Calculated properties

Ge15Si [P3m1] ((0001) biaxial strain, ε = -2.4%) was studied in GFN1-xTB (tight binding), where its cell volume per atom equals 23.5 Å³ per atom.